DFT results

According to r2SCAN, Si at Hf's lattice site in an m-HfO2(010) stack between Pt(111) electrodes (N = 9.4×10¹³ cm⁻², m-HfO2 site coordinated to 7 O, 3.2 Å from the electrode's outermost plane at interface 1) (remark: one site in one model; the defect moves or rebonds away from this site) has a number of electrons transferred from the defect to the electrode (Bader) of -0.11, a nearest-neighbour distance of the Si atom (Si–O) of 1.68 Å and a Bader charge of the Si atom of 3.32 e. According to PBEsol, the band of the N-H stretch of NH bonded to two Si (2 modes per cell) on a-Si2N2O surface (1.7 NH2 nm⁻², 3.4 OH nm⁻², 3.4 NH nm⁻²) (1.2 nm² per periodic cell) (remark: such values missed their lab check in r2SCAN+rVV10; one small patch, and a learned potential made the glass) has a harmonic band position averaged over modes with intensities as weights of 3437 cm⁻¹. According to ωB97M-V//ωB97X-D3(BJ), the gas-phase reaction Hf(CH3O)(MeCp)2(CH3) + SiH3NHSiH3 → Hf(N(SiH3)2)(CH3O)(MeCp)2 + CH4 (second reactant: a molecular model of an imide bridge; surface modeled: silicon nitride) has an Eckart tunnelling factor κ at 100 °C for the highest TS of 3.7, an Eckart tunnelling factor κ at 200 °C for the highest TS of 2.1, an Eckart tunnelling factor κ at 300 °C for the highest TS of 1.6 and an Eckart tunnelling factor κ at 400 °C for the highest TS of 1.4. According to PBE0-D3(BJ)//ωB97X-D3(BJ), the gas-phase dissociative ionization e⁻ + GeH3(NEtMe) → GeH2(NEtMe)⁺ + H + 2 e⁻ (remark: not checked against measurements) has a thermochemical threshold at 0 K of 9.60 eV. According to r²SCAN-D4//ωB97X-D3(BJ), the gas-phase dissociative ionization e⁻ + Hmmp → mmp⁺ (rearranged) + H + 2 e⁻ (parent molecule: 1-methoxy-2-methyl-2-propanol, mmp: 1-methoxy-2-methyl-2-propoxyl radical) has a thermochemical threshold at 0 K of 9.82 eV. At the PBEsol + non-self-consistent spin-orbit coupling on rescaled r²SCAN geometries level, IrAl (space group Pm-3m) (remark: not checked against measurements) shows a bulk ballistic conductance per unit area along [110] at room temperature of 0.307 ×10¹⁵ S/m². According to r2SCAN, C on P's site next to interstitial H in zinc-blende InP (space group F-43m) (charge 0, C3v symmetry, local vibrational mode: the highest of 4, mainly a stretch of C-H) has a H→D isotope shift of the defect's harmonic vibrational frequency of -759.9 cm⁻¹, a harmonic frequency ratio r = ω(H)/ω(D) for deuterium substitution of the defect's hydrogen of 1.365 and a ¹²C→¹³C isotope shift of the harmonic frequency for the defect's C atom of -7.8 cm⁻¹. According to RPBE, C interstitial at the 1/2⟨111⟩ screw dislocation in elemental iron (space group Im-3m) (1/2⟨111⟩ dislocation, line along ⟨111⟩, one defect every 7.4 Å along the dislocation) (remark: functionals differ widely in iron) has a m_Hirshfeld(C) at the dislocation core of 0.12 Bohr magnetons.